First-principles data

* V₄CoPt₅ in Pmmm: r2SCAN meta-GGA enthalpy of formation -0.53 eV/atom
* In₂AlCrO₆ in R3: HSE06 hybrid DFT theoretical Eg^dir 4.07 eV